Within hybrid DFT (HSE06), Ru on Al's site in α-Al2O3 (R-3c) (charge +2, spin 3/2, about C3 symmetry, nucleus: Al with 6 O at 1.80 to 2.06 Å, 2.88 Å from the atom with the most spin, mean of 3 alike) (remark: the isotropic part lacks core polarization) is found to have a principal ²⁷Al hyperfine value (smallest in size) of 3.34 MHz, a principal ²⁷Al hyperfine value (middle in size) of 3.48 MHz and a principal ²⁷Al hyperfine value (largest in size) of 6.36 MHz.
B on Al's site next to B on Al's site in wurtzite AlN (P63mc) (charge +1, spin 1/2, about C1 symmetry, nucleus: Al with 4 N at 1.87 to 1.94 Å, 1.94 Å from the atom with the most spin) was studied in hybrid DFT (HSE06) (remark: the isotropic part lacks core polarization), where its principal ²⁷Al hyperfine value (smallest in size) equals -25.6 MHz, its principal ²⁷Al hyperfine value (middle in size) equals -27.8 MHz and its principal ²⁷Al hyperfine value (largest in size) equals -28.3 MHz.
Al on the Hf site paired with W on the Hf site in m-HfO2 (charge -2, spin 3/2, about C1 symmetry, nucleus: Al with 6 O at 1.86 to 2.18 Å, part of the defect, 3.79 Å from the atom with the most spin) was studied in hybrid DFT (HSE06) (remark: the isotropic part lacks core polarization), where its principal ²⁷Al hyperfine value (smallest in size) equals 5.45 MHz, its principal ²⁷Al hyperfine value (middle in size) equals 5.54 MHz and its principal ²⁷Al hyperfine value (largest in size) equals 6.97 MHz.
Al on Ga's site next to Mn on Ga's site in wurtzite GaN (P63mc) (charge -1, spin 5/2, about C1 symmetry, nucleus: Al with 4 N at 1.85 to 1.91 Å, part of the defect, 3.18 Å from the atom with the most spin) was studied in hybrid DFT (HSE06) (remark: the isotropic part lacks core polarization), where its principal ²⁷Al hyperfine value (smallest in size) equals 1.72 MHz, its principal ²⁷Al hyperfine value (middle in size) equals 2.01 MHz and its principal ²⁷Al hyperfine value (largest in size) equals 3.57 MHz.
Al on the Hf site paired with Ta on the Hf site in HfZrO4 (Pc) (polar orthorhombic phase, Hf and Zr in alternate (001) planes, charge -1, spin 1/2, about C1 symmetry, nucleus: Al with 6 O at 1.89 to 2.12 Å, part of the defect, 3.75 Å from the atom with the most spin) was studied in hybrid DFT (HSE06) (remark: the isotropic part lacks core polarization), where its principal ²⁷Al hyperfine value (smallest in size) equals -0.18 MHz, its principal ²⁷Al hyperfine value (middle in size) equals -0.24 MHz and its principal ²⁷Al hyperfine value (largest in size) equals 0.90 MHz.
Within hybrid DFT (HSE06), Al on Y's site next to a vacancy of O in cubic Y2O3 (Ia-3) (charge +1, spin 1/2, on the Y site with 6 O at a mean 2.28 Å, about C1 symmetry, nucleus: Al with 4 O at 1.83 to 1.88 Å, part of the defect, 3.72 Å from the atom with the most spin) (remark: the isotropic part lacks core polarization) is found to have a principal ²⁷Al hyperfine value (smallest in size) of -4.07 MHz, a principal ²⁷Al hyperfine value (middle in size) of -6.50 MHz and a principal ²⁷Al hyperfine value (largest in size) of -6.62 MHz.